Calculated properties

At the PBEsol ΔSCF on r²SCAN geometries level, a Zn_Al-Va_O pair in α-Al2O3 (charge +1, atom: Al with 5 O at 1.79 to 1.94 Å, 2.1 Å from the defect) (remark: such values missed their lab check, which had only other elements) shows a change in aluminum 2p binding energy from its perfect-crystal value of 0.72 eV.